Computed values

Q: What does N12 give for Ga1 In1 P2 (space group No. 65) (under 1.5 GPa pressure)?
A: The static dielectric constant is 11.2.